Simulation summary

crystal & space group & case & functional & remark & result \\
\hline
Al$_2$PdNi & P2$_1$ & - & r²SCAN & - & DOS within ~0.4 eV of E$_F$ 0.325 states/eV per atom; energy relative to the composition-weighted average of PdAl and NiAl in their P213 forms 32.75 meV/atom \\
Ti3MnFe2 & P4/mmm & Ni substituting for Mn, 1 in 4 & r2SCAN+rVV10 & - & DOS within ~0.4 eV of E$_F$ 0.408 states/eV per atom; net spin magnetization integrated over the cell 0.001 Bohr magnetons; largest local spin magnetic moment μ$_{spin}$ 0.000 Bohr magnetons \\
Zr$_5$Si$_3$ & Fmmm & Hf$_\text{Zr}$ defect (14-fold site), substitution level 1/20 & HSE & - & DOS within ~0.4 eV of E$_F$ 0.715 states/eV per atom \\
Al$_2$Pd$_4$YLa & P-6m2 & neutral Pd$_\text{i}$ defect, supercell size: 32 atoms & HSE & - & DOS within ~0.4 eV of E$_F$ 0.411 states/eV per atom \\
Ba8RhPt3 & R-3m & neutral Ba interstitial, 24-atom cell & r2SCAN+D3(BJ)-ATM & - & DOS within ~0.4 eV of E$_F$ 0.719 states/eV per atom \\
Re$_4$YSi$_2$ & P4$_2$/mnm & - & HSE & - & DOS within ~0.4 eV of E$_F$ 0.362 states/eV per atom \\
Ir$_2$NbTiCa & I-4m2 & neutral V$_\text{Nb}$ defect, supercell size: 25 atoms & r2SCAN+SOC & - & DOS within ~0.4 eV of E$_F$ 0.658 states/eV per atom \\
InAu$_6$ & P4/mmm & Mg$_\text{In}$ defect, substitution level 1/4 & r2SCAN+SOC & doubtful: the k-mesh, or the interpolation on it, may be too coarse & DOS within ~0.4 eV of E$_F$ 0.304 states/eV per atom \\
Zr$_3$SSe$_4$Te & P3m1 & neutral Te$_\text{Se}$ defect (site 3 of 4), supercell size: 36 atoms & r²SCAN & - & DOS within ~0.4 eV of E$_F$ 0.154 states/eV per atom \\
Cu$_5$Rh & Cmmm & neutral V$_\text{Rh}$ defect, supercell size: 36 atoms & r²SCAN & - & DOS within ~0.4 eV of E$_F$ 0.469 states/eV per atom \\
TiSn2PtSe8 & P2/m & neutral Pt-on-Se antisite (next to 2 Sn and 1 Ti), 24-atom cell & rev-vdW-DF2 & - & DOS within ~0.4 eV of E$_F$ 0.259 states/eV per atom \\
BaMg4Pd & Pmma & - & r²SCAN & - & DOS within ~0.4 eV of E$_F$ 0.568 states/eV per atom \\
Ta$_2$TiSb & P4$_2$/mmc & Mo$_\text{Ti}$ defect, substitution level 1/8 & GGA-PBEsol & - & DOS within ~0.4 eV of E$_F$ 0.899 states/eV per atom \\
ScLa$_2$Ge$_2$ & P4/mbm & neutral Ge$_\text{i}$ defect, supercell size: 30 atoms & HSE & - & DOS within ~0.4 eV of E$_F$ 0.462 states/eV per atom \\
Hf2Zr5TaN8 & P1 & O substituting for N (site 8 of 8), 1 in 16 & HSE03 & - & DOS within ~0.4 eV of E$_F$ 0.234 states/eV per atom \\
W2Ru5Co & Amm2 & neutral W vacancy (site 1 of 2), 32-atom cell & HSEsol & - & DOS within ~0.4 eV of E$_F$ 0.578 states/eV per atom \\
TiLaSb$_2$ & P4/nmm & neutral Ti$_\text{La}$ defect, supercell size: 32 atoms & vdW-DF-cx & - & DOS within ~0.4 eV of E$_F$ 0.807 states/eV per atom \\
Nb$_2$MnS$_6$ & - & neutral V$_\text{S}$ defect (site 2 of 3) in a sheet, supercell size: 27 atoms & GGA-PBEsol & not the ground state & DOS within ~0.4 eV of E$_F$ 0.308 states/eV per atom; spin polarisation of the electronic states near the Fermi level -22.70 %; net spin magnetization integrated over the cell 9.07 Bohr magnetons; largest local spin magnetic moment μ$_{spin}$ 3.150 Bohr magnetons \\
Y$_6$GeP$_2$Se$_3$ & P-1 & neutral V$_\text{Se}$ defect (site 1 of 2), supercell size: 36 atoms & GGA-PBEsol & doubtful: it relaxed to a cell whose proportions differ from the given one's by over 8% & DOS within ~0.4 eV of E$_F$ 0.317 states/eV per atom \\
Nb$_3$TaAs$_2$P$_2$ & C2 & - & r²SCAN & - & DOS within ~0.4 eV of E$_F$ 0.225 states/eV per atom \\
Si3C4 & Imm2 & Ga substituting for Si (site 6 of 6), 8.33% Ga & GFN1-xTB (tight binding) & - & DOS within ~0.4 eV of E$_F$ 0.057 states/eV per atom \\
MoSi2-type AlCr$_2$ & - & Be$_\text{Al}$ defect, substitution level 1/9 & LAK & - & DOS within ~0.4 eV of E$_F$ 0.683 states/eV per atom \\
ZnRhHfSc & P4mm & In$_\text{Zn}$ defect, substitution level 1/8 & r²SCAN & - & DOS within ~0.4 eV of E$_F$ 0.594 states/eV per atom \\
PtMn$_2$Ge & P4/mmm & In$_\text{Ge}$ defect, substitution level 1/8 & optPBE-vdW & - & DOS within ~0.4 eV of E$_F$ 0.845 states/eV per atom; spin polarisation of the electronic states near the Fermi level -38.19 %; net spin magnetization integrated over the cell 50.46 Bohr magnetons; largest local spin magnetic moment μ$_{spin}$ 3.127 Bohr magnetons \\